First-principles data

r2SCAN meta-GGA gives InN₂Sc₃Ti₂Zn₂ in Fmmm a mean distance from In to its 2 nearest neighbours of 2.370 Å.